Computed values

Calculations on Ag1 F5 Fe1 [C2/c, monoclinic] with r2SCANh yield a theoretical minimum direct energy gap of 2.43 eV, a volumetric mass density of 4.33 g/cm³ and a formation energy with respect to competing phases of 11 meV atom⁻¹.
With r²SCAN, we obtain for cadmium diarsenide (CdAs2) [I4_122, tetragonal] a modulus of rigidity of 22 GPa and a Young's modulus of 56 GPa.
With r²SCAN, we obtain for In3 Pd1 Sr1 [Pnma, orthorhombic] a volumetric mass density of 7.15 g/cm³, a formation energy with respect to competing phases of 27 meV atom⁻¹, a cohesive energy of 3.21 eV per atom and an electronic DOS g(EF) of 0.37 per eV per atom.
With r2SCAN+U, we obtain for Co1 Cu2 O5 Si1 [C2/c, monoclinic] a theoretical minimum direct energy gap of 1.10 eV.
Calculations on dysprosium orthochromite (DyCrO3) [Pnma, orthorhombic] with r2SCAN+U (remark: 4f moments left out) yield a maximum magnetic moment on an individual atom of 2.37 μ_B, a μ_0M_s of 0.00 T and an energy gain of the FM state over the most stable alternative spin configuration of -25 meV per magnetic atom. When DyCrO3 (Pnma) is measured, the ordered moment is 9.6 μB (orthorhombic perovskite, for Dy, neutron diffraction).
Calculations on the (101) surface of VO [Pmmn] with r²SCAN yield a VBM depth below vacuum of 1.98 eV.
With r²SCAN, we obtain for Fe2 Ga3 [P-3m1, trigonal] an exothermicity of reaction with solid S of 1.481 eV per S atom and a weight gain in the first step of sulfur uptake of 23.3 %.
Calculations on BaMg2S3 [Immm] (temperature: 1200) with PET-MAD yield a difference between the highest and lowest coefficients of linear thermal expansion along the lattice axes over 300–1200 K, from molecular dynamics with a universal machine-learning interatomic potential of 21.8 10⁻⁶/K.
With PBEsol, we obtain for Co2 Ge3 Sm3 [Cmcm, orthorhombic] a volumetric mass density of 8.46 g/cm³, a formation energy with respect to competing phases of 32 meV atom⁻¹ and an electronic DOS g(EF) of 0.73 per eV per atom.
With r2SCAN+rVV10, we obtain for magnesium monoxide (MgO) a formation enthalpy of -3.03 eV per atom. In experiments on it, the formation enthalpy is -601.23 kJ/mol, or -3.1157 eV/atom (298 K, combustion calorimetry).
With r²SCAN, we obtain for Ge1 Pt3 [I4/mcm, tetragonal] an atomic volume of 15.3 Å³/atom.
Calculations on LiMnO4·3H2O [P63mc] with HSE06 yield a theoretical minimum direct energy gap of 3.46 eV.